DFT results

compound  system  functional  remark  activation barrier relative to the start of the reaction pathway [eV]
clean Si(001)-2x1  reaction SiCl2(g) → SiCl2* (addition to dangling bonds; the Si atom bridges the two sites) at the two atoms of one dimer (bare Ge and bare Ge), 2.36 nm² cell  r2SCAN+rVV10  this method missed its lab check on barriers; no saddle was found  0.00